DFT results

According to r²SCAN, a neutral vacancy on the N sublattice in WMnN₂ [No. 194] (periodic cell with 32 atoms) has an electronic density of states near the Fermi level (within about 0.4 eV) of 0.289 states/eV per atom, a spin polarization near the Fermi level of 2.52 % and a maximum local spin moment of 4.216 Bohr magnetons. According to LDA, NiAl2O4 [I41/amd] has an electronic density of states near the Fermi level (within about 0.4 eV) of 0.447 states/eV per atom, a spin polarization near the Fermi level of -99.25 % and a maximum local spin moment of 1.538 Bohr magnetons. According to BEEF-vdW, GaCoFe₂ [No. 123] has an electronic density of states near the Fermi level (within about 0.4 eV) of 0.770 states/eV per atom, a spin polarization near the Fermi level of -64.02 % and a maximum local spin moment of 2.443 Bohr magnetons. At the LDA level, Zn₃AuSr₂ [No. 44] shows an electronic density of states near the Fermi level (within about 0.4 eV) of 0.598 states/eV per atom. At the vdW-DF3-opt2 level, Y2TaNbSi2 [P-4m2] shows an electronic density of states near the Fermi level (within about 0.4 eV) of 0.789 states/eV per atom. At the HSE12s level, a Pb-on-In substitution in In₂ZnBa₄ [No. 139] (1 of 8 replaced) shows an electronic density of states near the Fermi level (within about 0.4 eV) of 0.821 states/eV per atom. At the r²SCAN level, O substituting for N (next to 1 Cr) in LaZr2CrN4 [P21/m] (1 in 16) shows an electronic density of states near the Fermi level (within about 0.4 eV) of 0.451 states/eV per atom. At the SOGGA level, SnSi₃CGe₃ [No. 25] shows an electronic density of states near the Fermi level (within about 0.4 eV) of 0.156 states/eV per atom. At the r²SCAN level, Ag₂RuFeO₈ [No. 82] shows an electronic density of states near the Fermi level (within about 0.4 eV) of 0.237 states/eV per atom, a spin polarization near the Fermi level of 23.77 % and a maximum local spin moment of 1.270 Bohr magnetons. At the HISS level, an In-on-Sn substitution in SnCu₂ [No. 129] (1 of 8 replaced) shows an electronic density of states near the Fermi level (within about 0.4 eV) of 0.244 states/eV per atom. At the rev-vdW-DF2 level, a neutral vacancy on the Cu sublattice (16-fold site) in Cu₅Sc [No. 216] (periodic cell with 48 atoms) (remark: doubtful: a label or description may not fit the structure that was computed) shows an electronic density of states near the Fermi level (within about 0.4 eV) of 0.514 states/eV per atom. At the HSE06 level, NiRuTi₂Ge₂ [No. 31] shows an electronic density of states near the Fermi level (within about 0.4 eV) of 0.492 states/eV per atom. At the r²SCAN+SOC level, a Cu-on-Ni substitution (site 1 of 4) in SnInNi₂ [No. 25] (1 of 12 replaced) (remark: doubtful: the average over energy may be far from the value at the Fermi level itself, and can even change the other way) shows an electronic density of states near the Fermi level (within about 0.4 eV) of 0.469 states/eV per atom. At the BEEF-vdW level, Mo₃W₅Ta [No. 2] shows an electronic density of states near the Fermi level (within about 0.4 eV) of 0.459 states/eV per atom. At the PBEsol level, a neutral vacancy on the Al sublattice in AlGa₆Mg [No. 123] (periodic cell with 32 atoms) shows an electronic density of states near the Fermi level (within about 0.4 eV) of 0.401 states/eV per atom. According to r²SCAN+SOC, a P-on-B substitution in TaTi₂B₆ [No. 191] (1 of 18 replaced) has an electronic density of states near the Fermi level (within about 0.4 eV) of 0.268 states/eV per atom.